[optB86b-vdW] IrSb (space group P63/mmc): crystal density = 13.22 g/cc, formation energy ΔEcp relative to the most competing phases = 116 meV per atom, density of states at the Fermi level = 0.51 per eV per atom